Within HSE06 on r2SCAN geometries, a Ga atom (bonded to 4 O; to 5 O without the defect; 2.37 Å from the defect) at an O vacancy (charge 0; the missing O was bonded to 3 Ga; nearest metals Ga at 1.5 Å, Ga at 1.8 Å, Ga at 2.4 Å, Ga at 2.9 Å and In at 3.6 Å) in a-InGaO (In:Ga = 1:5) (remark: such values missed their lab check; a learned potential made the glass) is found to have a gallium-71 quadrupolar coupling C_Q of 18.8 MHz.
A Ga atom (bonded to 5 O at 1.86 to 2.12 Å) in amorphous In-Ga-Zn oxide (In:Ga:Zn = 1:4:1) (defect-free, quenched sample 7) was studied in r2SCAN with semicore states (remark: such values missed their lab check; a learned potential made the glass; the sign means little, as η is near 1), where its gallium-71 quadrupolar coupling C_Q equals -19.1 MHz.
A Ga atom (with a share of the trapped electrons; neighbours O at 1.86, 1.90, 2.04 and 2.17 Å; nearest metal In at 2.71 Å; 1.86 Å from the defect) at an O vacancy with one H 2.8 Å away (charge -1; as H on metal; the missing O was bonded to 2 In and 2 Ga; the metals nearest to the vacant site are In at 1.8 Å, Ga at 1.9 Å, In at 2.2 Å, Ga at 2.5 Å and Ga at 3.6 Å) in amorphous In-Ga oxide (In:Ga = 2:1) was studied in r²SCAN (remark: such values missed their lab check; a learned potential made the glass; metals trap two of the electrons, and in HSE06 such forms are almost never as stable as charge +1; includes a lasting rearrangement of the glass), where its gallium-71 quadrupolar coupling C_Q equals -18.1 MHz and its asymmetry parameter η of the electric field gradient tensor equals 0.80.
Within HSE06 on r2SCAN geometries, a Ga atom (bonded to 5 O; 3.10 Å from the defect) at interstitial H (charge -1; as a hydroxyl; nearest metals Ga at 2.4 Å, In at 2.8 Å, Ga at 2.9 Å, Ga at 3.1 Å and Ga at 3.4 Å) in a-InGaO (In:Ga = 1:2) (remark: such values missed their lab check; a learned potential made the glass; metals trap two of the electrons, and in HSE06 such forms are almost never as stable as charge +1) is found to have a gallium-71 quadrupolar coupling C_Q of 16.2 MHz.
Within HSE06 on r2SCAN geometries, a Ga atom (bonded to 5 O; 3.47 Å from the defect) at interstitial H (charge -1; as H on metal; nearest metals Zn at 1.6 Å, In at 1.9 Å, Zn at 2.5 Å, Ga at 3.5 Å and Ga at 3.5 Å) in amorphous-phase InGaZnO4 (remark: such values missed their lab check; a learned potential made the glass; usually not the lowest form at this charge) is found to have a gallium-71 quadrupolar coupling C_Q of 20.1 MHz.
A Ga atom (bonded to 4 O; to 5 O without the defect; 3.56 Å from the defect) at interstitial H (charge -1; as a hydroxyl; nearest metals Ga at 2.4 Å, Ga at 2.4 Å, Ga at 2.9 Å, Ga at 3.3 Å and Ga at 3.4 Å) in amorphous-phase Ga2O3 was studied in r²SCAN (remark: such values missed their lab check; a learned potential made the glass; metals trap two of the electrons; includes a lasting rearrangement of the glass), where its gallium-71 quadrupolar coupling C_Q equals 7.1 MHz and its asymmetry parameter η of the electric field gradient tensor equals 0.51.
Within HSE06 on r2SCAN geometries, a Ga atom (bonded to 5 O; 2.76 Å from the defect) at interstitial H (charge +1; as a hydroxyl; nearest metals Ga at 2.3 Å, Zn at 2.4 Å, Zn at 2.5 Å, Ga at 2.7 Å and Ga at 2.8 Å) in a-GaZnO (Ga:Zn = 1:1) (remark: such values missed their lab check; a learned potential made the glass) is found to have a gallium-71 quadrupolar coupling C_Q of -20.8 MHz.
Within HSE06 on r2SCAN geometries, a Ga atom (bonded to 4 O; 3.07 Å from the defect) at an O vacancy (charge +2; the missing O was bonded to 3 Ga; nearest metals Ga at 2.0 Å, Ga at 2.2 Å, Ga at 2.2 Å, Ga at 3.1 Å and Ga at 3.6 Å) in a-GaZnO (Ga:Zn = 5:1) (remark: such values missed their lab check; a learned potential made the glass) is found to have a gallium-71 quadrupolar coupling C_Q of -24.9 MHz.
A Ga atom (bonded to 4 O; 3.79 Å from the defect) at interstitial H (charge -1; as H on metal; nearest metals Ga at 1.5 Å, Ga at 2.6 Å, Zn at 2.9 Å, Zn at 3.0 Å and Ga at 3.1 Å) in a-GaZnO (Ga:Zn = 1:2) was studied in LAK on r2SCAN geometries (remark: such values missed their lab check; a learned potential made the glass; usually not the lowest form at this charge; includes a lasting rearrangement of the glass), where its gallium-71 quadrupolar coupling C_Q equals 12.0 MHz.
Within r²SCAN, a Ga atom (bonded to 5 O; 3.97 Å from the defect) at interstitial H (charge -1; as H on metal; nearest metals Zn at 1.7 Å, Zn at 1.8 Å, In at 3.0 Å, Ga at 3.0 Å and In at 3.2 Å) in amorphous In-Ga-Zn oxide (In:Ga:Zn = 2:1:2) (remark: such values missed their lab check; a learned potential made the glass; usually not the lowest form at this charge; the sign means little, as η is near 1) is found to have a gallium-71 quadrupolar coupling C_Q of -16.5 MHz and an asymmetry parameter η of the electric field gradient tensor of 0.97.
Within LAK on r2SCAN geometries, a Ga atom (neighbours O at 1.84, 1.84 and 1.93 Å; H at 1.55 Å; nearest metal Ga at 2.70 Å; 1.55 Å from the defect) at an O vacancy with one H 3.4 Å away (charge +1; as H on metal; the missing O was bonded to 2 Ga and 1 Zn; the metals nearest to the vacant site are Ga at 1.7 Å, Ga at 2.0 Å, Zn at 2.1 Å, Ga at 3.3 Å and Zn at 3.4 Å) in a-GaZnO (Ga:Zn = 2:1) (remark: such values missed their lab check; a learned potential made the glass; the sign means little, as η is near 1) is found to have a gallium-71 quadrupolar coupling C_Q of -28.1 MHz and an asymmetry parameter η of the electric field gradient tensor of 0.90.
A Ga atom (bonded to 4 O; 3.12 Å from the defect) at an O vacancy holding two H (charge +2; as one H on metal and a hydroxyl; the missing O was bonded to 1 Ga and 3 Zn; nearest metals Zn at 1.8 Å, Zn at 1.9 Å, Ga at 2.2 Å, Zn at 2.9 Å and Ga at 3.3 Å) in amorphous In-Ga-Zn oxide (In:Ga:Zn = 1:3:2) was studied in LAK on r2SCAN geometries (remark: such values missed their lab check; a learned potential made the glass), where its gallium-71 quadrupolar coupling C_Q equals 11.2 MHz.